formula, symmetry, functional, E_f [eV atom⁻¹]
ordered Hg₀.₂₅Zn₀.₇₅, "Pnma, No. 62", DFT (r2SCAN), 0.08
K₂CuAlH₆ (potassium copper aluminum hydride), "Fm3̄m, No. 225", DFT (r2SCAN), -0.15
KGaCr₂O₈ (potassium gallium chromium oxide), "C2/m, No. 12", r2SCAN+rVV10, -1.99
MoInSi₂ (molybdenum indium silicide), "P4/mmm, No. 123", r2SCAN+rVV10, -0.22
ScMgSbTe, "P3m1, No. 156", r2SCAN+rVV10, -1.02
Hf3Zr3NiTe2, Amm2, DFT (r2SCAN), -0.60
In₂(BF₄)F, "C2/m, No. 12", DFT (r2SCAN), -2.50
YbZn intermetallic, "Cmcm, No. 63", DFT (r2SCAN), -0.31
ThIr₃B (thorium iridium boride), "Pm3̄m, No. 221", DFT (r2SCAN), -0.69
Sc₃CoAl₃Ge₂ (scandium cobalt aluminum germanide), "P6̄2m, No. 189", DFT (r2SCAN), -0.77
Ba2H, P-4m2, r2SCAN+rVV10, -0.28
alpha-BaTi(PO₄)₂, -, r2SCAN+rVV10, -3.01